Calculated properties

Calculations on the reaction AlH3(N(CH3)3)* → AlH2(N(CH3)3)* + H* on Mo(110) precovered with 10.7 F per nm² (1.12 nm² cell) with harmonic transition-state theory on r2SCAN+rVV10//rev-vdW-DF2 (remark: the same calculation in rev-vdW-DF2 missed its lab check on clean surfaces' barriers; the layer rearranges into a higher form than its reference, and a lower one may exist; an adsorbed state may be short-lived; it may split as it lands; the layer has a lower arrangement that the search missed; may be too fast, as any rise to the separated fragments isn't counted) yield a base-10 logarithm of the forward reaction rate constant in s⁻¹ at 200 °C of 12.7, a base-10 logarithm of the forward reaction rate constant in s⁻¹ at 300 °C of 12.8 and a base-10 logarithm of the forward reaction rate constant in s⁻¹ at 400 °C of 12.9. Calculations on a Ge-on-P substitution in 3C-gallium(III) phosphide (charge 0, spin 1/2, about C1 symmetry, nucleus: P with 4 Ga at 2.36 to 2.39 Å, 3.81 Å from the atom with the most spin) with r2SCAN on HSE06 geometries (remark: sensitive to the k-mesh) yield a local spin population from Voronoi analysis of 0.048 electrons. Calculations on the reaction Br* + H* → HBr(g) (recombinative desorption) at the two atoms of one dimer (Ge-Br and Sn-H) on Ge(001)-(2×1) with all other surface sites capped by Cl (surface supercell of 2.56 nm²) with transition-state theory on HSE06-D3(BJ)//r2SCAN+rVV10 (remark: r2SCAN+rVV10 missed its lab check on barriers; the products lie above the transition state) yield a log10 k (k in s⁻¹) at 300 °C of 1.4, a log10 k (k in s⁻¹) at 400 °C of 3.1 and a log10 k (k in s⁻¹) at 500 °C of 4.4. Calculations on an In atom (bonded to 6 O; 3.81 Å from the defect) at an O vacancy holding two H (charge 0; as two H on metals; the missing O was bonded to 2 In and 2 Zn; nearest metals Zn at 1.9 Å, In at 2.4 Å, Zn at 2.6 Å, In at 2.8 Å and Zn at 3.0 Å) in indium zinc oxide (amorphous, 1 In per 2 Zn) with LAK on r2SCAN geometries (remark: such values missed their lab check, which had only other elements; a learned potential made the glass; the sign means little, as η is near 1) yield a C_Q(¹¹⁵In) of -181 MHz. Calculations on NH2 on Al/Co-terminated CoAl(110) with 3.3 preadsorbed I atoms/nm² (A = 0.91 nm²) with RPBE//rev-vdW-DF2 (remark: the same calculation in rev-vdW-DF2 missed its lab check on clean surfaces) yield a formation energy relative to NH3(g) and H2(g) of -0.18 eV and a weakening of adsorption relative to the clean surface (positive if weaker) of -0.07 eV. Calculations on an O atom (bonded to 3 In; 2.66 Å from the defect) at an O vacancy with one H 3.0 Å away (charge -1; as H on metal; the missing O was bonded to 1 Ga and 2 Zn; the metals nearest to the vacant site are Ga at 1.6 Å, Zn at 1.7 Å, Zn at 2.0 Å, Zn at 3.0 Å and Zn at 3.2 Å) in amorphous oxide with a metal composition of In:Ga:Zn = 5:1:3 with r2SCAN meta-GGA (remark: such values missed their lab check; a learned potential made the glass; it may ionize in a larger cell; metals trap two of the electrons, and in HSE06 such forms are almost never as stable as charge +1) yield a ¹⁷O quadrupolar coupling constant C_Q of 4.72 MHz and an electric-field-gradient (EFG) asymmetry η of 0.73. Calculations on the surface reaction HCOOH* → HCO* + OH* on Ir(111) precovered with 1.2 (EtCp)/nm² (A = 1.61 nm²) with RPBE//rev-vdW-DF2 (remark: not checked against measurements) yield a ΔE of reaction with adsorbates at infinite separation of 0.26 eV. Calculations on an ordered monolayer of the thiol C4H10S (R-SH → RS* + H*, R = butyl, H* on a surface anion) on bare MgO(100) surface (3.25 molecules per square nanometre, with 2 in the computational cell) with r2SCAN+rVV10 on rev-vdW-DF2 geometries (remark: not checked against measurements; protons moved, so the layer isn't quite the equation's product) yield a monolayer formation energy per molecule from the uncoated substrate and the vapor (negative values favorable) of -0.91 eV. Calculations on the band of the N-H stretch of hydrogen-bonded NH bonded to two B and Si (one mode per cell) at the reacting site after the step N-H* + B2H6 → N-B2H5* + H2 on β-Si3N4(0001) with NH2 and NH coverages of 6.0 and 6.0 nm⁻² (simulation cell of 1.5 nm²) with DFT (PBEsol) (remark: the product may have lower forms) yield an average bond length for the stretching mode of 1.053 angstrom. With r2SCAN+rVV10, we obtain for Si,Sn-codoped polar orthorhombic ZrO2 (Pca2₁) with 3.12% Si and 3.12% Sn on the cation sites (zero stress, one Zr30SiSnO64 special quasirandom structure (SQS)) a V/N_cation of 33.87 Å³ and a mean polar displacement of the anions from their fluorite sites of 0.245 angstrom. With DD-r2SCAN, we obtain for a Ge–N defect pair (Ge_C–N_C) in C (carbon) [#227] (lowest formation energy configuration for each q) an E(0/-1) - E_VBM of 4.57 eV, a pressure coefficient of the (0/-1) charge transition level with respect to the valence band edge of 4 meV/GPa and a pressure coefficient of E_C − ε(0/-1) of 2 meV/GPa. With harmonic transition-state theory on RPBE//rev-vdW-DF2, we obtain for the reaction Ti(CH3)2Cp2* → Ti(cyclo[CCHCHCHCH])(CH3)2(Cp)* + H* on Si-terminated C54-TiSi2(111) precovered with 7.7 CH3 per nm² (A = 1.82 nm²) (remark: the surface itself rearranges; may be too fast, as any rise to the separated fragments isn't counted; the reactant is unbound in this method, so this means little) a base-10 logarithm of the forward reaction rate constant in s⁻¹ at 200 °C of -25.7, a base-10 logarithm of the forward reaction rate constant in s⁻¹ at 300 °C of -19.1 and a base-10 logarithm of the forward reaction rate constant in s⁻¹ at 400 °C of -14.4. Calculations on a single Ru_Si defect in the first atomic layer of Ni/Si-terminated NiSi(010) (c > a > b cell setting, Ru does not stay on the site when relaxed) with rev-vdW-DF2 (remark: a host atom moved far off its site) yield a z(Ru) − z(top atoms of clean surface) of 0.34 angstrom, an off-center displacement of Ru of 0.85 angstrom, a Ru–Si nearest-neighbour distance of 2.38 angstrom, a Ru–Ni nearest-neighbour distance of 2.48 angstrom, an atoms-in-molecules (AIM) charge of ruthenium of -0.44 e and a maximum host-atom displacement Δr_max of 1.42 angstrom. With HSE06 hybrid DFT, we obtain for a Mo-on-Zr substitution in monoclinic zirconium oxide (charge -1, spin 3/2, about C1 symmetry, nucleus: O with 3 Zr at 2.13 to 2.26 Å and 1 Mo at 2.22 Å, 2.22 Å from the atom with the most spin) a ¹⁷O HFC principal value A_ii (lowest in magnitude) of -0.84 MHz, a ¹⁷O principal hyperfine coupling constant (middle by magnitude) of -4.61 MHz, a principal component of A(¹⁷O) with the largest absolute value of -5.14 MHz and a core contribution to the ¹⁷O Fermi contact term of 1.07 MHz. Calculations on an In atom (with a share of the trapped electrons; neighbours O at 2.19, 2.22, 2.23, 2.37 and 2.49 Å; nearest metal Zn at 2.61 Å; 3.01 Å from the defect) at interstitial H (charge -1; as a hydroxyl; nearest metals Ga at 2.2 Å, Ga at 2.7 Å, Ga at 2.7 Å, Ga at 2.8 Å and In at 3.0 Å) in amorphous oxide with a metal composition of In:Ga:Zn = 1:4:1 with HSE06 ΔSCF on r2SCAN geometries (remark: not checked against measurements; a learned potential made the glass; metals trap two of the electrons, and in HSE06 such forms are almost never as stable as charge +1; includes a lasting rearrangement of the glass; without the cell's charged background, about 0.2 eV higher per unit of positive charge) yield an In 3d core-level shift (CLS) from the mean In binding energy in the pristine film of -0.93 eV. With transition-state theory on r2SCAN+rVV10, we obtain for the etch step SOCl2(g) → Cl (on 1 Hf) + SOCl (on 1 Hf and 1 O), with the surface's O-Hf formed, and Hf-O parted (SOCl2 breaking its S-Cl bond) on bare a-HfO2 (cell area 1.19 nm²) (remark: not checked against measurements; one patch of a glass that a learned potential made) a log10 of the kinetic constant in s⁻¹ for the adsorbed molecule passing over the barrier at 25 °C of 6.6, a log10 of the kinetic constant in s⁻¹ for the adsorbed molecule passing over the barrier at 250 °C of 8.9 and a log10 of the kinetic constant in s⁻¹ for the adsorbed molecule passing over the barrier at 600 °C of 10.1. Calculations on a shorted capacitor of polar (Pca21) Hf0.5Zr0.5O2 (001) on Ti-ended TiN(111) and under Mo(110) (8 cation planes thick, ordered alloy, rock-salt TiN and bcc Mo strained to fit the film, abrupt single-domain model, polarization counted from cubic fluorite, polarized away from the top interface, planes counted from the interface that the polarization points away from) with r2SCAN+rVV10 (remark: not checked against measurements; the film became distorted at an interface) yield a N(E_F) in cation plane 7 of 0.043 per eV per cation and a N(E_F) in cation plane 8 of 0.30 per eV per cation. With ωB97M-V//ωB97X-D3(BJ), we obtain for the gas-phase abstraction pathway from CoH(PF3)4 + H to Co(PF3)4 + H2 an Eckart tunnelling correction κ for the highest-energy TS at 100 °C of 1, an Eckart tunnelling correction κ for the highest-energy TS at 200 °C of 1, an Eckart tunnelling correction κ for the highest-energy TS at 300 °C of 1 and an Eckart tunnelling correction κ for the highest-energy TS at 400 °C of 1. With RPBE, we obtain for a single Ru adatom at an A step (with a square microfacet), with Sn in every third site of its edge, of Ru(0001) (remark: the same calculation in r2SCAN+rVV10 missed its lab check on barriers; the adatom is metastable, as it's lower once it enters or rearranges the surface; functionals disagree on its spin; the added element's arrangement is assumed) an excess energy of the exchange-descent transition state over the terrace-diffusion transition state of -0.006 eV. With HSE06 on r2SCAN geometries, we obtain for an O atom (neighbours Ga at 1.82 Å (which has 3 O), Ga at 1.87 Å (4 O), Zn at 2.04 Å (4 O); 1.71 Å from the defect) at an O vacancy holding one H (charge 0; as H on metal; the missing O was bonded to 2 Ga and 1 Zn; nearest metals Ga at 1.7 Å, Zn at 2.0 Å, Ga at 2.3 Å, Zn at 3.2 Å and Ga at 3.3 Å) in amorphous oxide with a metal composition of In:Ga:Zn = 1:3:6 (remark: a learned potential made the glass; this form is never the stable one in HSE06) a s-orbital spin population in the atom's PAW sphere of 0.004 electrons and a p-orbital spin population in the atom's PAW sphere of 0.058 electrons. Calculations on S diffusion along the coincidence-site-lattice interface between Rh(111) and O-terminated α-quartz SiO2(0001) (13:4 surface unit cells, twist angle 13.9°, in-plane strain in SiO2 of -1.5% and -1.5%) with DFT (PBEsol) (remark: the same calculation in r2SCAN missed its lab check; an idealized interface) yield a segregation energy from the Rh lattice interior, most stable bulk site as reference (negative = stable segregation) of -1.96 eV. Calculations on an O atom (bonded to 3 Hf at 1.98 to 2.18 Å; 5.1 Å from the defect's centre; 3.3 Å into the amorphous HfO2 from the interface) at a Se vacancy with added 2 F (charge -1; spin moment 1 μB; 1.3 Å into the monolayer WSe2 from the interface) in a stack of amorphous HfO2 on monolayer WSe2 with HSE06 on HSE06+D3(BJ) geometries (remark: one small model of the interface) yield a net charge on O from ground-state IAO population analysis of -0.78 e. Calculations on an O atom (bonded to 1 In and 2 Ga; 3.55 Å from the defect) at interstitial H (charge +1; as a hydroxyl; nearest metals Ga at 2.4 Å, Ga at 2.5 Å, Ga at 2.9 Å, Ga at 2.9 Å and In at 3.4 Å) in amorphous oxide with a metal composition of In:Ga:Zn = 2:3:1 with r2SCAN meta-GGA (remark: such values missed their lab check; a learned potential made the glass) yield a ¹⁷O quadrupolar coupling constant C_Q of 4.35 MHz and an electric-field-gradient (EFG) asymmetry η of 0.75. Calculations on gaseous SnCl2(NCMe) (name: (acetonitrile)dichlorotin) with G0W0@ωB97X-D3(BJ)//ωB97X-D3(BJ) (remark: not checked against measurements) yield an E_B of occupied level 14 (numbered from the HOMO, degenerate levels grouped) of 25.6 eV and an E_B of occupied level 15 (numbered from the HOMO, degenerate levels grouped) of 29.6 eV. With HSE06 hybrid DFT, we obtain for a La–Ta defect pair (La_Hf–Ta_Hf) in HfZrO4 (hafnium zirconate) [#7] (alloy with ordered site occupancies, energetically preferred defect structure taken separately for each charge) (remark: the spin is unsure; not checked against measurements) a trace of the relaxation volume tensor for q = -2, E_F at the VBM of 13.8 Å³, a relaxation volume in charge state -2 with the Fermi level at the conduction band minimum of 10.3 Å³, a strain derivative of the defect formation energy, dE_f/dε, for biaxial tension in the (001) plane, q = -2, E_F at the VBM of -167 meV/% and a linear coefficient of E_f(ε) for uniaxial stress in the [100] direction, ε > 0 in tension, charge state -2, ε_F at the VBM of -27 meV/%. With RPBE//rev-vdW-DF2, we obtain for the reaction SiH* → H* + Si* on Si-terminated Mo3Si(110) precovered with 4.4 Cl per nm² (A = 1.35 nm²) (remark: not checked against measurements) a ΔE of reaction with adsorbates at infinite separation of 0.23 eV. Calculations on the reaction ScCp3(g) + 3/2 [AlCl3]2(g) + 6 H2(g) → Al3Sc(s) + 3 CpH(g) + 9 HCl(g) with RPBE//rev-vdW-DF2 (remark: this method missed its lab check, putting depositions too far uphill) yield a reaction energy from total electronic energies of 10.71 eV, a ΔG at 200 °C with each gas at 1 bar of 8.00 eV, a ΔG at 300 °C with each gas at 1 bar of 7.41 eV and a ΔG at 400 °C with each gas at 1 bar of 6.85 eV. Calculations on the band of the bend of OH bonded to Si (mixed with the Si-O stretch of OH bonded to Si; the higher in wavenumber of 2 such; one mode per cell) at the reacting site before the step O-HfCl3* + HCOOH → O-HfCl2(O2CH)* + HCl (earlier: HfCl4 binds at O-H and loses Cl as HCl) on α-cristobalite SiO2(101) surface with 4.9 single silanol groups per nm² (simulation cell of 1.6 nm²) with r2SCAN+rVV10 (remark: not checked against measurements) yield an IR intensity per cell with the field normal to the surface of 52 km/mol. Calculations on an O vacancy in wurtzite beryllia (spin magnetic moments of 1 and 0 μB in charge states -1 and -2, respectively) with HSE06 hybrid DFT (remark: one charge is never the lowest (negative U)) yield an E(-1/-2) - E_VBM of 8.22 eV and an E_CBM - E(-1/-2) of 1.34 eV. With r2SCAN+rVV10, we obtain for the reaction O-AlMeCl* + O → O-AlCl(CH2)* + OH (hydrogen abstraction by a radical; following O-H* + AlMe2Cl → O-AlMeCl* + CH4; the grafted Al is bonded to one O and two OH of the surface) on α-Al2O3(0001) hydroxylated to 15.3 bridging OH/nm² (simulation cell of area 1.37 nm²) (remark: not checked against measurements) a reaction energy from separated reactants to separated products of -0.36 eV, a pre-desorption reaction energy E_rxn (vs. separated reactants) of -1.07 eV and a volatile by-product desorption energy of 0.71 eV. With LAK ΔSCF on r2SCAN geometries, we obtain for a hydroxyl's O at an O vacancy holding two H (charge +2) in glassy In2O3 (remark: a learned potential made the glass) a dispersion (1 s.d.) of oxygen 1s core-level shifts among 7 sites of 0.45 eV. With binary-encounter-Bethe (BEB) theory on Hartree-Fock orbitals with an ωB97M-V threshold, we obtain for gaseous AlCpH (name: (cyclopentadienyl)hydridoaluminium) (remark: this method missed its lab check) a total electron ionization (EI) cross-section maximum of 14.6 Å².